Formula  Space group  Case  Functional  Remark  Result
amorphous InGaZnO₄ with a low mass density of 5.24 g cm⁻³  -  O atom (bonded to 3 In and 1 Ga; 2.30 Å from the defect) at interstitial H (charge -1; as H on metal; nearest metals Ga at 1.6 Å, In at 2.7 Å, Ga at 2.7 Å, Ga at 2.9 Å and Zn at 2.9 Å)  LAK on r²SCAN geometries  such values missed their lab check; a learned potential made the glass; usually not the lowest form at this charge  ¹⁷O quadrupole coupling constant (C_Q) 4.10 MHz
isolated O₂ molecule on unsupported graphene with a V6 pore (one hexagon removed) lined by 6 O atoms in place of C  -  -  RPBE-D3(0) on r²SCAN+rVV10 geometries  r2SCAN+rVV10 missed its lab check on the few such cases measured  adsorption energy (in its physisorption well on the way out, negative if bound) -0.092 eV; adsorption energy (in its physisorption well on the way in, negative if bound) -0.106 eV; energy of the local minimum inside the opening referenced to the gas-phase species -0.090 eV
Cu(PH₃)(g) dissociating to Cu(g) and PH₃(g)  -  -  PBE0-D3(BJ)//ωB97X-D3(BJ)  not checked against measurements  bond dissociation energy at 0 K 0.49 eV
atomic hydrogen adsorbed on molybdenum (110) with hydrogen preadsorbed at 4.6 atoms/nm²  -  supercell area of 1.75 nm²  rev-vdW-DF2  -  total net Bader charge summed over the adsorbate atoms -0.45 e; work function shift upon adsorption 0.00 eV; upper end of the adsorbate's harmonic vibrational spectrum 1161 cm-1
gas-phase reaction RuO3 → RuO + O2  -  -  r²SCAN+rVV10//PBE0-D3(BJ)  not checked against measurements; spin-orbit coupling is treated only roughly  enthalpy of reaction at 298 K 468.0 kJ/mol
a-In-Zn-O (cation ratio In:Zn = 1:3)  -  Zn atom (bonded to 5 O; 3.64 Å from the defect) at an O vacancy holding one H (charge +1; as H on metal; the missing O was bonded to 1 In and 3 Zn; nearest metals Zn at 1.9 Å, Zn at 2.0 Å, In at 2.3 Å, Zn at 2.4 Å and Zn at 3.1 Å)  r2SCAN  such values missed their lab check; a learned potential made the glass  electric quadrupole interaction constant C_Q(⁶⁷Zn) 17.2 MHz; EFG asymmetry parameter η 0.61
gas-phase dissociation YCl2(OiPr)⁺ → YCl(OiPr) + Cl⁺  -  -  ωB97M-V//ωB97X-D3(BJ)  not checked against measurements  E_diss at 0 K 8.94 eV
CH₃CC adsorbate on Ni-terminated δ-Ni₂Si(100) (lattice axes b < a < c)  -  -  optB88-vdW//rev-vdW-DF2  the same calculation in rev-vdW-DF2 missed its lab check  formation energy relative to CH₄(g) and H₂(g) 3.56 eV
dysprosium oxide  No. 206  lanthanum atom occupying a dysprosium lattice site (La(Dy)), 8a site, CN = 6 (O), d_avg = 2.28 Å  r2SCAN  this charge state isn't settled  nearest-neighbour distance dNN of La (neighbour: O), charge +1 2.36 Å; off-centre displacement of the La atom at charge +1 0.03 Å
N_O defect in a-In-Ga-Zn-O with a cation ratio of In:Ga:Zn = 3:1:2  -  O site, originally CN = 3 with r(O–In) = 2.03, 2.05, 2.08 Å  r2SCAN  a learned potential made the glass; not checked against measurements, and a related check on crystals missed; a single hole may be bound too weakly; one site in one model; the holes would rather be in the valence band  donor level (+1/0) below Ec 1.54 eV; donor level (+1/0) above Ev -0.40 eV
F in place of one Ti atom 2.2 Å below the TiN(100) surface  -  structural relaxation displaces fluorine from the site  rev-vdW-DF2  this method missed its lab check on pure metals; metastable, as a structure with a displaced host atom lies lower; reference state: run without spin, though it may be magnetic  ΔE_seg (this site minus the equivalent site at 4.2 Å depth) -0.80 eV
YAl₃N₄ (yttrium aluminum nitride)  No. 8  boron atom occupying a nitrogen lattice site (B(N)), chemically ordered alloy, host site 2a with 2 Al/2 Y coordination, d_avg = 1.99 Å  HSE06  -  q_max (stable charge states) 5 e; lowest stable charge state -1 e
a-HfO₂ (6.7 OH/nm²)  -  reaction O-H* + Hf(OtBu)4 → O-Hf(OtBu)3* + tBuOH (Hf(OtBu)4 = tetrakis(tert-butoxo)hafnium), 2.39 nm² supercell, gas pressure 10 Pa  transition-state theory on ωB97M-V//r²SCAN+rVV10  r2SCAN+rVV10 missed its lab check on sticking probabilities; includes a surface proton's move; one patch of a glass that a learned potential made  log kb (base 10, backward reaction, s⁻¹) at 250 °C 11.2
WOCl(ads) → WO(ads) + Cl(ads) on Si-terminated tetragonal WSi₂(112)  -  -  r²SCAN+rVV10//rev-vdW-DF2  this method puts whole depositions too far uphill  reaction energy at infinite separation of the adsorbed species 0.19 eV
N_O defect in a-In-Ga-Zn-O with a cation ratio of In:Ga:Zn = 4:1:1  -  mean of the values at the individual sites  HSE06  a learned potential made the glass; not checked against measurements, and a related check on crystals missed; only 7 of 14 sites gave a value; the sites that gave a value needn't be typical  reaction energy for filling the oxygen vacancy with ½N₂ (charge state 0 → -1, Fermi level at the CBM, negative if favorable) 1.06 eV
Ca2N  R-3m  r2SCAN structure  HSE06 + Boltzmann transport with a constant mean free path  the same calculation in r2SCAN missed its lab check; without dispersion, so weakly bound layers or chains may lie too far apart; so anisotropic that a polycrystal's value can lie far from the mean  apparent carrier concentration from the magnitude of the mean Hall coefficient at 295 K 2.05 ×10²² cm⁻³; μH(295 K) per nm of mean free path 0.932 cm² V⁻¹ s⁻¹
Si₀.₅Ge₀.₅(100)-(2×1) with one H per dimer atom, after Br substitution of 4.9 H per nm²  -  1.23 nm² supercell  r²SCAN+rVV10  one random arrangement of the alloy  mean Bader charge before modification of surface Ge bonded to 1 Br of the added atoms 0.19 e; mean net atomic charge (Bader) after modification, surface Ge with 1 added Br neighbours 0.30 e; mean length of the intact back bonds to Ge, Si before the modification (surface Ge bonded to 1 Br of the added atoms) 2.439 Å; mean length of the intact back bonds to Ge, Si after the modification (surface Ge bonded to 1 Br of the added atoms) 2.451 Å
Y-O bond-breaking step in wet etching of Y₂O₃ (modeled by the YCl₂(H₂O)-OY(OH)₂(H₂O) cluster) by liquid water  -  neat H₂O, hydrolytic route, 3 added explicit H₂O  ωB97M-V/C-PCM//B3LYP-D4  this method missed its lab check; the metal has fewer neighbors than in many solids, so may react far more easily than its film; the metal may hold too few waters; ωB97M-V's barriers on metals are below measured ones; forms with a further bridge, which can be much lower, were left out  largest free energy barrier at 25 °C measured from the reactants or any preceding minimum 36.8 kJ/mol; log10 of the pseudo-first-order Eyring rate constant per bond in s⁻¹ at 25 °C in pure water 6.4
isolated Be⁰–Ir⁰ atom pair  -  collision: head-on, energy: CM frame, electronic state: lowest found  scalar-relativistic CCSD(T)  not checked against measurements; lacks spin-orbit coupling, which matters here  r_min at 1 eV 1.463 Å; r_min at 3 eV 1.388 Å; r_min at 10 eV 1.238 Å; r_min at 30 eV 1.027 Å; r_min at 100 eV 0.790 Å
the gas-phase dissociation ScMe3⁺ → ScMe2 + CH3⁺  -  -  ωB97M-V//ωB97X-D3(BJ)  not checked against measurements  E_diss at 0 K 4.50 eV
amorphous In-Zn oxide (In:Zn = 5:1)  -  In atom (neighbours O at 2.11, 2.14, 2.17, 2.17 and 2.30 Å; nearest metal Zn at 3.00 Å; 2.15 Å from the defect) at an O vacancy (charge +2; the missing O was bonded to 4 In; nearest metals In at 2.1 Å, In at 2.2 Å, In at 2.4 Å, In at 2.8 Å and In at 3.6 Å)  LAK ΔSCF on r²SCAN geometries  not checked against measurements; a learned potential made the glass; without the cell's charged background, about 0.2 eV higher per unit of positive charge  EB(In 3d) − ⟨EB(In 3d, defect-free film)⟩ 0.54 eV
a-In-Ga-O (cation ratio In:Ga = 3:1)  -  O atom (bonded to 4 In; to 3 In without the defect; 3.73 Å from the defect) at an O vacancy holding one H (charge -1; as H on metal; the missing O was bonded to 2 In and 1 Ga; nearest metals In at 2.0 Å, In at 2.0 Å, In at 3.4 Å, In at 3.4 Å and In at 3.5 Å)  LAK on r²SCAN geometries  such values missed their lab check; a learned potential made the glass; metals trap two of the electrons, and in HSE06 such forms are almost never as stable as charge +1  ¹⁷O quadrupole coupling constant (C_Q) -1.24 MHz
isolated Tc⁰–Ru⁰ atom pair  -  state: lowest found, energy reference: free atoms  scalar-relativistic MP2  not checked against measurements; far from CCSD(T), as second order isn't enough  V(r = 1.4 Å) 15.52 eV; V(r = 1.5 Å) 5.273 eV; V(r = 1.6 Å) -0.834 eV
dissociation of MoSCl⁻ into MoCl and S⁻ in the gas phase  -  -  ωB97M-V//ωB97X-D3(BJ)  not checked against measurements; unsure, as CCSD(T) disagrees  E_diss at 0 K 4.16 eV